With DD-PBE0 on HSE06 geometries, we obtain for the complex formed by Y at the Hf position and F at the O position in ferroelectric orthorhombic hafnium oxide (charge -1, spin 1/2, on the O site with 3 Hf at a mean 2.10 Å, about C1 symmetry, nucleus: Hf with 7 O at 2.06 to 2.22 Å, 3.38 Å from the atom with the most spin) (remark: this charge is never the stable one; the electron may be partly the host's own) an atomic spin population (Voronoi partitioning) of 0.019 electrons.
Calculations on the band of the bend of OH bonded to two Al and Hf (the higher in wavenumber of 2 such; one mode per cell) at the reacting site after the step O-H* + O-Hf(OH)3* → (O)2Hf(OH)2* + H2O (earlier: HfCl4 binds at O-H and loses Cl as HCl, then H2O replaces the grafted group's Cl with OH, releasing HCl (three times)) on hydroxylated α-Al2O3(0001) slab bearing 15.3 bridging OH per square nanometer of surface (1.4 nm² cell) with PBEsol (remark: not checked against measurements; the product may have lower forms) yield an integrated IR absorption intensity per cell, polarised along the surface normal of 33 km/mol.
With rev-vdW-DF2//r2SCAN+rVV10, we obtain for SiHCl3 adsorbed at the bare (0001) face of β-Si3N4 (coverage 0.67 per nm², intact) (remark: not checked against measurements; the surface is metastable, as it has a lower form; at best metastable, as a reacted form is lower in r2SCAN+rVV10) an E_ad (negative values indicate attraction to the surface) of -2.92 eV.
With HSE06, we obtain for substitutional tungsten (W_Zn) with additional hydrogen near the a-HfO2/a-InGaZn4O7 heterointerface (0.3 Å into the amorphous HfO2 from interface 1) (remark: one site in one model; one charge is only metastable; the glass itself may hold the carrier; the passivant doesn't stay bonded at the defect; includes a wider rearrangement of the stack; this method missed its lab check) an ε(+5/+4) − E_VBM, a-InGaZn4O7 of 2.80 eV.
With DD-PBE0 on HSE06 geometries, we obtain for the complex formed by C at the O position and C at the O position in baddeleyite (zirconia) (charge -1, spin 1/2, on the O site with 4 Zr at a mean 2.21 Å and the O site with 3 Zr at a mean 2.09 Å, about C1 symmetry, nucleus: O with 3 Zr at 2.06 to 2.13 Å, 4.9 Å from the atom with the most spin) (remark: this charge is never the stable one) a ¹⁷O isotropic hyperfine coupling constant of -6.19 MHz, an axial component of the ¹⁷O hyperfine tensor, (A∥ − A_iso)/2 of -0.80 MHz, an oxygen-17 quadrupole coupling constant (QCC) of -0.97 MHz and an atomic spin population (Voronoi partitioning) of 0.005 electrons.
Calculations on CH3OH on the (110) surface of molybdenum precovered with 1.7 C6H6 species per nm² (1.75 nm² cell) with rev-vdW-DF2 yield a q_Bader(ads) of -0.08 e, an adsorption-induced work function shift Δφ of -0.19 eV and an upper end of the adsorbate's harmonic vibrational spectrum of 3332 cm^-1.
Calculations on diffusion of the interstitial O along the coincidence interface of Al3Sc(111) with two sheets of graphene (matched at 3:16 surface cells, rotated by 30°, graphene strained by 1.8% and 1.8%) with RPBE+D4 (remark: the same calculation in r2SCAN missed its lab check; an idealized interface) yield a defect segregation energy with respect to bulk Al3Sc (negative = bound) of -1.64 eV.
Calculations on the reaction Ru(cyclo[CH2CHCHCHCHCH])(cymene)* → Ru(cymene)* + cyclo[CH2CHCHCHCHCH]* on Ru(0001) (cymene: p-cymene) with harmonic transition-state theory on r2SCAN+rVV10//rev-vdW-DF2 (remark: the same calculation in rev-vdW-DF2 missed its lab check on barriers; an adsorbate's ring lies on the surface, and has nearly left its metal; the barrier may be far too high, as the path may not begin at the reactant's lowest pose; no saddle, as the path falls straight to the products) yield a log₁₀ of the forward rate constant k_f (s⁻¹) at 200 °C of -0.5, a log₁₀ of the forward rate constant k_f (s⁻¹) at 300 °C of 1.9 and a log₁₀ of the forward rate constant k_f (s⁻¹) at 400 °C of 3.6.
With PBEsol on r2SCAN geometries, we obtain for Be migration by the vacancy mechanism in AuAl2 (Fm-3m) (on Al's site, paired with a vacancy of Al) (remark: not checked against measurements) an E_b(solute–vacancy), with E_b > 0 for attraction of 0.01 eV.
With LAK on r2SCAN geometries, we obtain for an O atom (bonded to 1 In, 1 Ga and 1 Zn; 3.71 Å from the defect) at interstitial H (charge -1; as a hydroxyl; nearest metals Zn at 2.3 Å, Zn at 2.4 Å, In at 2.4 Å, Zn at 2.5 Å and Ga at 3.3 Å) in amorphous oxide with a metal composition of In:Ga:Zn = 2:1:2 (remark: such values missed their lab check; a learned potential made the glass; it may ionize in a larger cell; metals trap two of the electrons, and in HSE06 such forms are almost never as stable as charge +1) a C_Q (e²qQ/h) of ¹⁷O of 5.37 MHz.
Calculations on the seventh transition state in the aqueous cleavage of the Si-N bond of Si(NH2)3-N(SiH3)2 (a cluster model of silicon nitride) by HF with H3PO4 (3 further explicit waters, etchant at 1 mol/L, its parts already together, associative path; at this point: Si-O breaks) with ωB97M-V/SMD//B3LYP-D4 yield a Si–N(leaving group) Wiberg bond index of 0.73, an IAO net charge q(Si) of the central atom of 1.73 e and a leaving-nitrogen IAO charge of -1.33 e.
With r2SCAN, we obtain for Bi on Ti's site in anatase TiO2 (I41/amd) (charge -1, atom: Ti with 6 O at 1.91 to 2.01 Å, 3.2 Å from the defect) a QTAIM atomic charge of Ti in the ground state of 2.31 e and a defect-induced change in the Bader charge on titanium of -0.02 e.
With HSE06, we obtain for Pd at the Al position in aluminum nitride (AlN) (charge +2, spin 1/2, about Cs symmetry, nucleus: N with 3 Al at 1.94 to 1.96 Å and 1 Pd at 1.96 Å, 1.96 Å from the atom with the most spin) a ¹⁴N isotropic hyperfine coupling constant of 1.22 MHz, a nitrogen-14 anisotropic hyperfine parameter (A∥ − a)/2 of 3.35 MHz, a ¹⁴N quadrupole coupling constant e²qQ/h of 6.13 MHz, a η_Q of 0.06, an atomic spin population (Voronoi partitioning) of 0.042 electrons and a s-orbital spin population in the atom's PAW sphere of 0.001 electrons.
With r2SCAN, we obtain for V_O with 2 added H near the a-SiO2/a-InGaZnO4 interface (2.2 Å into the amorphous InGaZnO4 from interface 2) (remark: one site in one model; one charge is only metastable; the passivant doesn't stay bonded at the defect; a nearby site is lower; a lower state of another sort isn't counted; includes a wider rearrangement of the stack; an unsure charge correction; the same calculation in HSE06 missed its lab check) an ε(+4/+3) − E_VBM, a-InGaZnO4 of 2.80 eV.
With HSE06, we obtain for H at an interstitial site in amorphous Ga-Sn oxide (Ga:Sn = 1:1 at. ratio) (mean over sites) (remark: a learned potential made the glass; probably too shallow; leaves out levels buried in the valence band, so may be too shallow) a Kohn-Sham eigenvalue of the occupied H state minus E_CBM (q = -1) of -1.98 eV.
With B3LYP-D4/C-PCM with 12 explicit outer waters, we obtain for the aqueous [Co(CH2N5)2(OH)(H2O)]⁻ ion (tetrahedral, quartet, ligand bound by 2 ring N; ligand, in any protonation state: 5-aminotetrazolate) a mean cobalt–ring nitrogen bond length of 2.024 Å, an average Co–O(hydroxide) bond length of 1.931 Å, a mean cobalt–oxygen distance for inner-sphere water ligands of 2.028 Å, a number of H-bonds donated by the solute to the outer waters of 5 and a no. of H-bonds accepted from outer H₂O of 8.